Calculated properties

formula & space group & case & method & remark & result \\
\hline
hydroxylated α-cristobalite SiO2(101) (single silanols, 4.9 OH/nm²) & - & C atom (in C6H16NSi; bonded to 2 H, N and C; one of 2 alike) of the adsorbed product of the step O-H* + SiMe3(NEt2) → O-SiMe2(NEt2)* + CH4, adsorption density 0.61 nm⁻² & PBEsol ΔSCF on r2SCAN+rVV10 geometries & not checked against measurements; the product may have lower forms & core-level C 1s binding-energy shift (relative to C bonded to 2 H, N and C in gaseous SiMe3(NEt2)) 0.00 eV \\
monoclinic hafnium dioxide & P21/c, monoclinic & C–Nb complex (CO–NbHf), charge +3, on the O site with 3 Hf at 2.04 to 2.14 Å, atom: C with 2 O at 1.50 Å, 1 Nb at 2.02 Å and 2 Hf at 2.38 to 2.79 Å, part of the defect & r2SCAN ΔSCF & such values missed their lab check & C 1s core-level binding energy shift relative to interstitial C in charge state +4 -5.64 eV; C 1s initial-state CLS vs. C_i (q = +4) -4.68 eV; core-hole screening contribution to the C 1s binding-energy shift with respect to the carbon interstitial with charge +4 -0.96 eV \\